Simulation summary

Task: estimate the r2SCAN meta-GGA result for orthopyroxene magnesium metagermanate.
Answer: rms displacement u_rms of Mg along [100] at T = 298 K 0.071 angstrom, rms vibrational amplitude of Mg in the b direction at 298 K 0.079 angstrom, u_rms of Mg along c at 298 K 0.076 angstrom, rms displacement u_rms of Ge along [100] at T = 298 K 0.063 angstrom, rms vibrational amplitude of Ge in the b direction at 298 K 0.060 angstrom and u_rms of Ge along c at 298 K 0.066 angstrom

Q: What does r²SCAN + spin-orbit coupling give for conduction-band electrons in ullmannite-type BiIrTe (remark: The undoped crystal's own electrons and holes change the coefficient by 10 μV/K or more up to 10¹⁸ per cm³ at 600 K and up to 10¹⁹ at 900 K, and the second set's often at heavier doping and lower temperature too. Those values hang on the gap, and on giving electrons and holes the same relaxation time. r2SCAN usually makes a gap too narrow. HSE06 gives these bands a gap of 0.86 eV)?
A: The thermopower at room temperature for a doping level of 1e+18 cm⁻³ is -514 uV/K, the thermopower at room temperature for a doping level of 1e+19 cm⁻³ is -323 uV/K, the thermopower at room temperature for a doping level of 1e+20 cm⁻³ is -172 uV/K and the thermopower at room temperature for a doping level of 1e+21 cm⁻³ is -75 uV/K.

Q: What does r2SCAN meta-GGA give for rhombohedral Mg2AlCr3S8 (space group R-3m, No. 166)?
A: The 1D u_rms(Mg) at 298 K is 0.091 angstrom, the 1D u_rms(Al) at 298 K is 0.087 angstrom, the 1D u_rms(Cr) at 298 K is 0.077 angstrom and the 1D u_rms(S) at 298 K is 0.083 angstrom.

Task: estimate the r2SCAN meta-GGA result for hexagonal CoRu3 (space group P-6m2, No. 187).
Answer: mean linear thermal expansivity at 1000 K 9.4 ×10⁻⁶ K⁻¹ and mean linear thermal expansivity at 1300 K 9.6 ×10⁻⁶ K⁻¹